Computed values

double perovskite Sr₂LuNbO₆ by r2SCAN -> average on-site harmonic force constant for strontium 106 N/m, average on-site harmonic force constant for lutetium 265 N/m, average on-site harmonic force constant for niobium 444 N/m, average on-site harmonic force constant for oxygen 173 N/m
LiBaB₃S₆ (Cc) by r2SCAN (remark: signs depend on the cell's orientation) -> electro-optic coefficient r51 -0.61 pm/V, electro-optic coefficient r13 -0.28 pm/V, electro-optic coefficient r31 -0.24 pm/V, electro-optic coefficient r53 0.13 pm/V
LaY₃O₆ (Ia3̄), absolute temperature 300 K by r2SCAN -> median phonon MFP for thermal transport 87 nm, κ-weighted median phonon speed 2.9 km/s, median heat-carrier lifetime 26 ps
B2 IrAl (Pm-3m) by r2SCAN -> vibrational contribution to the free energy at 50 K 43 meV/atom, vibrational contribution to the free energy at 100 K 41 meV/atom, vibrational contribution to the free energy at 200 K 27 meV/atom, vibrational contribution to the free energy at 298 K 4 meV/atom, vibrational contribution to the free energy at 600 K -107 meV/atom, vibrational contribution to the free energy at 1000 K -313 meV/atom